- C$_{10}$H$_8$Cl$_2$CuN$_2$ (P$\bar{1}$): HSE magnitude of the largest Cu magnetic moment within atomic spheres 0.69 μB
- YCo$_2$SnC (Cmcm): r²SCAN Sn-site V$_{zz}$ 8.00 ×10²¹ V/m², asymmetry parameter η of the Sn EFG tensor 0.20, C-site V$_{zz}$ -3.43 ×10²¹ V/m², asymmetry parameter η of the C EFG tensor 0.29